Computed values

We ran r2SCAN on TaNbW2As8 [Cm] and found that its density of states within about 0.4 eV of the Fermi level is 0.319 states/eV per atom.